a single Re adatom at an A step (with a square microfacet) of Re(0001) by RPBE (remark: the same calculation in r2SCAN+rVV10 missed its lab check on barriers) => Ed on the upper terrace (hop mechanism) 0.607 eV, Ed for hopping along the lower side of the step edge 1.069 eV, barrier for adatom descent by rolling over the step edge, from the upper-edge site 1.381 eV, saddle-point energy for hopping down the step relative to the terrace-diffusion saddle point 0.704 eV, step-descent barrier by exchange, from the upper step edge 0.869 eV, Ehrlich–Schwoebel barrier for exchange (step-descent saddle energy minus terrace saddle energy) 0.192 eV
isolated Ru adatom at a close-packed step edge of Ta(110) by r2SCAN+rVV10 (remark: this method missed its lab check on barriers; the program warned about an electronic state; the slab's magnetism may be an artefact) => Ed on the upper terrace (hop mechanism) 0.641 eV, barrier for adatom descent by rolling over the step edge, from the upper-edge site 1.901 eV, saddle-point energy for hopping down the step relative to the terrace-diffusion saddle point 1.202 eV, step-descent barrier by exchange, from the upper step edge 0.764 eV, Ehrlich–Schwoebel barrier for exchange (step-descent saddle energy minus terrace saddle energy) 0.065 eV
a single Al adatom at a close-packed step of Mo(110) by RPBE (remark: the same calculation in r2SCAN+rVV10 missed its lab check on barriers) => Ed on the upper terrace (hop mechanism) 0.455 eV, Ed for hopping along the lower side of the step edge 0.446 eV, barrier for adatom descent by rolling over the step edge, from the upper-edge site 0.886 eV, saddle-point energy for hopping down the step relative to the terrace-diffusion saddle point 0.591 eV, step-descent barrier by exchange, from the upper step edge 0.997 eV, Ehrlich–Schwoebel barrier for exchange (step-descent saddle energy minus terrace saddle energy) 0.703 eV
single Ru adatom at an A step (with a square microfacet) of fcc Co(111) by RPBE (remark: the same calculation in r2SCAN+rVV10 missed its lab check on barriers) => Ed on the upper terrace (hop mechanism) 0.072 eV, Ed for hopping along the lower side of the step edge 0.260 eV, barrier for adatom descent by rolling over the step edge, from the upper-edge site 0.783 eV, saddle-point energy for hopping down the step relative to the terrace-diffusion saddle point 0.841 eV, step-descent barrier by exchange, from the upper step edge 0.192 eV, Ehrlich–Schwoebel barrier for exchange (step-descent saddle energy minus terrace saddle energy) 0.250 eV
a single Cu adatom at a B step (with a triangular microfacet), with Co in every second site of its edge, of Cu(111) by r2SCAN+rVV10 (remark: this method missed its lab check on barriers; the added element's arrangement is assumed) => Ed on the upper terrace (hop mechanism) 0.067 eV, Ed for hopping along the lower side of the step edge 0.405 eV, barrier for adatom descent by rolling over the step edge, from the upper-edge site 0.474 eV, saddle-point energy for hopping down the step relative to the terrace-diffusion saddle point 0.360 eV, step-descent barrier by exchange, from the upper step edge 0.080 eV, Ehrlich–Schwoebel barrier for exchange (step-descent saddle energy minus terrace saddle energy) -0.034 eV
single Al atom adsorbed at an A-type, square-microfaceted step of Ru(0001) by RPBE (remark: the same calculation in r2SCAN+rVV10 missed its lab check on barriers) => Ed on the upper terrace (hop mechanism) 0.182 eV, Ed for hopping along the lower side of the step edge 0.628 eV, barrier for adatom descent by rolling over the step edge, from the upper-edge site 0.293 eV, saddle-point energy for hopping down the step relative to the terrace-diffusion saddle point 0.328 eV, step-descent barrier by exchange, from the upper step edge 0.457 eV, Ehrlich–Schwoebel barrier for exchange (step-descent saddle energy minus terrace saddle energy) 0.492 eV
one Mo adatom at the triangular-microfaceted B step of the Ir(111) surface by RPBE (remark: the same calculation in r2SCAN+rVV10 missed its lab check on barriers) => Ed on the upper terrace (hop mechanism) 0.558 eV, Ed for hopping along the lower side of the step edge 0.743 eV, barrier for adatom descent by rolling over the step edge, from the upper-edge site 0.525 eV, saddle-point energy for hopping down the step relative to the terrace-diffusion saddle point 0.128 eV, step-descent barrier by exchange, from the upper step edge 0.348 eV, Ehrlich–Schwoebel barrier for exchange (step-descent saddle energy minus terrace saddle energy) -0.050 eV
lone Ni adatom at a B-type step edge on the Ni(111) surface by r2SCAN+rVV10 (remark: this method missed its lab check on barriers) => Ed on the upper terrace (hop mechanism) 0.084 eV, Ed for hopping along the lower side of the step edge 0.413 eV, barrier for adatom descent by rolling over the step edge, from the upper-edge site 0.704 eV, saddle-point energy for hopping down the step relative to the terrace-diffusion saddle point 0.589 eV, step-descent barrier by exchange, from the upper step edge 0.325 eV, Ehrlich–Schwoebel barrier for exchange (step-descent saddle energy minus terrace saddle energy) 0.210 eV